Computed values

formula, space group, case, method, work function [eV]
SrFe2P2, "I4/mmm, no. 139", "(103) face, Fe-terminated, with P beneath", r²SCAN, 3.58
Y4MgZn3, "Pmmm, no. 47", "(001) face, YZn-terminated, with Y beneath", r²SCAN, 3.63
Ca3Zn3Al, "Cmcm, no. 63", "(010) face, terminated by 2 Ca, with Zn beneath", r²SCAN, 2.27
La8SnBi5, "I-4, no. 82", "(110) face, terminated by a half-occupied layer of Bi, with La beneath", r²SCAN+rVV10, 3.33
GeVO2, "R-3m, no. 166", "(10-11) face, terminated by a half-occupied layer of Ge, with O beneath", r²SCAN, 4.74
Ta2S3, "P21/m, no. 11", "(10-2) face, terminated by S (out of TaS), with Ta, S, Ta, TaS and S beneath", r²SCAN, 4.04
Y5Rh2In4, "Pbam, no. 55", "(110) face, terminated by a half-occupied layer of In, with Rh beneath", r²SCAN, 3.80
Sc3AuGa5, P-62m, "(10-10) surface, ending in Ga over Ga and Sc", r²SCAN, 4.63
Pr2Zn6Ge3, "P-62m, no. 189", "(11-21) face, terminated by a half-occupied layer of Zn, with Ge beneath", r²SCAN, 4.41
NbFe6Ge6, "P6/mmm, no. 191", "(10-10) face, terminated by 2 Ge, with 4 Fe beneath", r²SCAN, 4.61
TiCr2AlC2, "P63/mmc, no. 194", "(0001) face, Cr-terminated, with C beneath", r²SCAN, 4.56
FeRh4Ge2, R-3m, "(01-12) surface, ending in Fe over 2 Rh", r²SCAN, 4.04